{"compound": "In2TeS", "space_group": "Pmn21", "system": "+2% uniaxial strain along [001]", "method": "DFT-PBEsol", "remark": "doubtful: it relaxed to a cell whose proportions differ from the given one's by over 8%; without LO-TO splitting", "highest zone-center phonon frequency [cm⁻¹]": 269}
{"compound": "BSi2As", "space_group": "I-42d", "system": "at a pressure of 4.5 GPa", "method": "r2SCAN0", "calculated band gap [eV]": 1.33}
{"compound": "Mg2Ni", "space_group": "I4/mcm", "method": "BEEF-vdW", "remark": "doubtful", "density of states within about 0.2 eV of the Fermi level [states/eV per atom]": 0.348}
{"compound": "YTaO4", "space_group": "Cmc21", "method": "MACE-MPA-0+D3(BJ) (machine-learned potential)", "bulk modulus [GPa]": 113}
{"compound": "Ba5V4O15", "space_group": "P-3m1", "method": "DFT-r2SCAN", "volume [Å³ per atom]": 13.1}
{"compound": "MgZnO2", "space_group": "C2/m", "method": "DFT-r2SCAN", "volume [Å³ per atom]": 9.5}
{"compound": "In7As5Sb2", "space_group": "I-4m2", "method": "DFT-PBEsol", "formation energy [eV per atom]": -0.14}
{"compound": "WOF3", "space_group": "Cmcm", "system": "(100) biaxial strain, ε∥ = +2.4%, ε⊥ = 0", "method": "r2SCAN+rVV10", "lowest optical phonon at the zone centre (negative if imaginary) [cm⁻¹]": 102.6}
{"compound": "K2SnSe3", "space_group": "P-1", "system": "(001) biaxial strain, ε∥ = -1.5%, ε⊥ = 0", "method": "DFT-PBEsol", "remark": "without LO-TO splitting", "highest zone-center phonon frequency [cm⁻¹]": 262}
{"compound": "ZnGeP2", "space_group": "P-4m2", "method": "DFT-PBEsol", "remark": "doubtful: the gap is so narrow that the bands may be crossed or inverted", "calculated smallest direct gap [eV]": 0.296, "experiment": "ZnGeP2 (phase not stated): smallest direct gap 2.46 eV (120 K, thermoreflectance)"}
{"compound": "ZnIn2Te2Se2", "space_group": "C2", "method": "DFT-r2SCAN", "volume [Å³ per atom]": 31.0}
{"compound": "GaNbO4", "space_group": "Pnc2", "method": "PET-MAD-S 1.6 (machine-learned potential)", "lowest optical phonon at the zone centre (negative if imaginary) [cm⁻¹]": 115.1, "mean lattice thermal conductivity at 300 K [W/(m K)]": 4.909, "mean lattice thermal conductivity at 300 K with a single isotope of each element [W/(m K)]": 4.918}